Crystal  Symmetry  System  Method  Result
Cu₄Sc₃Y  P4/mmm  -  r2SCAN+SOC  density of states within about 0.4 eV of the Fermi energy 0.691 states/eV per atom
CuGa₂LaZn  I-4m2  (100) face, 6.4 Å slab  DFT (LDA)  calculated E_gap 0.00 eV